DFT-PBEsol predicts that a (0001) film of Ti2VMo2 (about 14 Å thick (on the ordered crystal's own axes)) has a lattice constant a of 4.379 Å, a mean distance to the nearest neighbour of 2.580 Å and a height between the outermost atoms of 12.22 Å.
r2SCAN+SOC gives a neutral vacancy on the Al sublattice (V_Al) in AlGa8Sc2 (P4/mmm) (44-atom supercell, referenced to the pure elements) (remark: doubtful: it includes the strain energy of another functional's geometry) a formation energy of 0.12 eV.
DFT-r2SCAN gives Ga substituting for Zn in La2ZnN2 (I4/mmm) (1 in 5) a lattice constant a of 3.765 Å, a lattice constant c of 12.77 Å, a mean distance from the doped site to its 2 nearest neighbours of 2.262 Å and a change in volume per atom of 0.100 %.
HISS predicts that a (100)-oriented Pt2FeTa surface (I4/mmm) (film 7.7 angstroms in thickness) (remark: doubtful) has a work function of 4.96 eV.
rVV10 predicts that Nb2SnTe6 (C2/m) has a density of states within about 0.4 eV of the Fermi level of 0.584 states/eV per atom, a shear modulus (Hill average) of 15.45 GPa, a Young's modulus (Hill average) of 40.31 GPa, a highest zone-centre vibration of the computed cell of 223.1 cm⁻¹ and a Poisson's ratio (Hill average) of 0.304.
DFT-PBEsol gives C substituting for B in Cr2NiB2 (P4/mbm) (1 in 16) a density of states within about 0.4 eV of the Fermi level of 0.732 states/eV per atom.
DFT-PBEsol predicts that a Bi-for-Mo substitution (Bi_Mo) in CrMoW3N5 (P3m1) (substitution level 1/4) has a density of states within about 0.4 eV of the Fermi level of 0.548 states/eV per atom, a spin polarisation near the Fermi level of -0.64 %, a net spin moment of the cell of 0.492 μB and a largest spin moment on one atom of 1.500 μB.
DFT-PBEsol predicts that a Pb-for-Ag substitution (Pb_Ag) (next to 4 Ag, 5 Co and 3 Cu) in Cu3Ag2Co2 (Cm) (substitution level 1/10) has a substitution energy of 0.46 eV.
HISS gives a (110)-oriented cubic Mg2Ge surface (film 11.2 angstroms in thickness) a calculated smallest direct gap of 0.841 eV. As measured, bulk Mg2Ge (fluorite, Fm-3m) has a smallest direct gap of 1.6 eV (Γ15 to Γ1 transition, from optical spectra).
DFT-r2SCAN predicts that the (110) surface of TaRuCoZn (F-43m) (16.9 Å film) has a work function of 4.66 eV.
DFT-r2SCAN gives La4Al3GaO12 (P-1) a static dielectric constant of 27.0.
DFT (LDA) predicts that a (110)-oriented AuSc surface (Pm-3m) (film 19.0 angstroms in thickness) has a density of states within about 0.2 eV of the Fermi level of 0.902 states/eV per atom.
DFT-HSE06 predicts that a Sb-for-S substitution (Sb_S) in MnS (Cmc2_1) (substitution level 1/16) (remark: doubtful: it includes the strain energy of another functional's geometry) has a substitution energy of 6.36 eV.
PBEsol+SOC predicts that Co2Fe3Mn (Cmmm) has a magnetic moment of 2.14 μB/atom.
DFT-PBEsol predicts that a (100)-oriented ZnBaGe3 surface (I4mm) (film 7.1 angstroms in thickness) (remark: doubtful) has a density of states within about 0.2 eV of the Fermi level of 0.296 states/eV per atom.
DFT-HSE06 gives a (010)-oriented ZnAgAu6Ba2 surface (C2/m) (film 10.3 angstroms in thickness) a work function of 3.94 eV.
DFT-HSE06 predicts that a Sb-for-Te substitution (Sb_Te) in Zn3BeTe4 (P-43m) (substitution level 1/16) has a calculated widest gap near the Fermi level of 2.453 eV and a calculated gap between filled and empty levels of 0.000 eV.
WC+SOC predicts that a Lu-for-Ti substitution (Lu_Ti) (11-fold site) in SnTi2 (P6_3/mmc) (Lu doping level: 25%) has a density of states within about 0.4 eV of the Fermi level of 1.034 states/eV per atom.
r2SCAN+rVV10 gives a neutral Ru antisite on the La site (Ru_La) (17-fold site) in Zn9Ru2La3 (C2/m) (28-atom simulation cell) a density of states within about 0.4 eV of the Fermi level of 0.551 states/eV per atom.
BLYP gives a (010)-oriented AgBaSbSe3 surface (P2_1/m) (film 10.6 angstroms in thickness) (remark: doubtful: it includes the strain energy of another functional's geometry) a surface energy of 0.27 J/m2.
SevenNet-0 (machine-learned potential) predicts that Hg3Pd6Mg3LaSr2 (F222) has a volume of 22.5 Å³/atom.
DFT (LDA) gives Co substituting for Fe in FeCu4S4 (I-42m) (1 in 4) a density of states within about 0.4 eV of the Fermi level of 0.527 states/eV per atom, a spin polarisation near the Fermi level of 9.71 %, a net spin moment of the cell of 14.85 μB and a largest spin moment on one atom of 2.997 μB.
DFT-r2SCAN gives HfSc14Mg (P4/mmm) a lattice constant a of 6.520 Å and a lattice constant c of 9.292 Å.
DFT-r2SCAN predicts that Al2InAs2Sb (I-4m2) has an electron effective mass of 0.11 m_e.